We ran r2SCAN on Hf<sub>5</sub>Ir<sub>3</sub> (space group P6<sub>3</sub>/mcm, No. 193) and found that its average Bader charge of Hf is 1.45 e and its average Bader charge of Ir is -2.42 e.

We ran r2SCAN+U on Li<sub>2</sub>Mn<sub>2</sub>Si<sub>4</sub>O<sub>11</sub> (space group P-1, No. 2) and found that its average Bader charge of Li is 0.92 e, its average Bader charge of Mn is 1.57 e, its average Bader charge of Si is 3.33 e and its average Bader charge of O is -1.66 e.

We ran r2SCAN on Zr2Fe (space group C2/m) and found that its average Bader charge of Zr is 0.83 e and its average Bader charge of Fe is -1.65 e.

When C<sub>15</sub>H<sub>17</sub>NO<sub>3</sub> (space group P2<sub>1</sub>, No. 4) is calculated with r2SCAN+rVV10, the average Bader charge of C is 0.27 e, the average Bader charge of H is 0.05 e, the average Bader charge of O is -1.20 e and the average Bader charge of N is -1.25 e.